First-principles data

According to r²SCAN, Sc substituting for Ti in AlB2-type TiB2 (P6/mmm) (1 in 8) has a unit-cell parameter a of 3.040 Å, a c-axis length of 3.266 Å, an average distance from the impurity site to the 12 nearest atoms of 2.420 Å and a volume change per atom of 2.014 %.
According to GGA-PBE, Co$_{2}$MoSi$_{2}$V (P-4m2) has a unit-cell parameter a of 3.876 Å and a c-axis length of 5.487 Å.
At the GGA-PBEsol level, CNTi$_{2}$ (R-3m) shows a unit-cell parameter a of 3.002 Å, a c-axis length of 14.74 Å, a D$_{calc}$ of 5.272 g/cm³, a mean NN distance of 2.122 Å and a minimum atomic pair distance r$_{min}$ of 2.120 Å.
According to GGA-PBEsol, Mg$_{6}$O$_{7}$Zn (C2/m) has a unit-cell parameter a of 9.892 Å, a unit cell dimension b of 2.985 Å and a c-axis length of 8.948 Å.